As vacancy near the Al2O3/In0.5Ga0.5As(001) interface with As termination, 3.8 Å into the In0.5Ga0.5As from interface 1, the upper As-terminated (001) face of In0.5Ga0.5As against Al2O3, at a site bonded to 2 Ga + 2 In by hybrid DFT (HSE06) (remark: one site in one model; one charge is only metastable; includes a wider rearrangement of the stack; this method missed its lab check; includes rebonding) -> trap energy ET − Ev in In0.5Ga0.5As band-edge reference, vertical transition 0 → +1 -0.01 eV, E_relax after vertical transition (0 → +1) 0.60 eV, configuration coordinate displacement ΔQ for the +1/0 transition 17.7 amu^½ Å
phosphorus vacancy in the vicinity of the interface between a pseudomorphic In0.5Ga0.5As layer and InP(001), 5.2 Å into the InP from interface 1, at a site bonded to 4 In by hybrid DFT (HSE06) (remark: one site in one model; one charge is only metastable; this method missed its lab check; includes rebonding) -> trap energy ET − Ev in In0.5Ga0.5As band-edge reference, vertical transition +1 → 0 1.11 eV, E_relax after vertical transition (+1 → 0) 0.42 eV, trap energy ET − Ev in In0.5Ga0.5As band-edge reference, vertical transition 0 → +1 0.36 eV, E_relax after vertical transition (0 → +1) 0.33 eV, configuration coordinate displacement ΔQ for the +1/0 transition 7.4 amu^½ Å